## In3Al5P8 (Cm, No. 8)
DFT-PBE results
calculated largest gap near EF: 1.507 eV
calculated HOMO-LUMO gap: 1.507 eV

## iron palladium (R-3m, No. 166), (11-20) surface, 9.5 Å film
DFT (r2SCAN) results
work function φ: 4.33 eV